DFT results

Crystal	System	Theory	Remark	Electric quadrupole coupling constant C_Q of the O-17 nucleus [MHz]	Asymmetry parameter η of the electric field gradient tensor
amorphous-phase InGaZnO4	O atom (bonded to 3 In; 2.76 Å from the defect) at interstitial H (charge -1; as H on metal; nearest metals Ga at 1.6 Å, Ga at 2.6 Å, In at 2.7 Å, Zn at 2.9 Å and Ga at 3.0 Å)	r²SCAN	such values missed their lab check; a learned potential made the glass; usually not the lowest form at this charge	4.71	0.52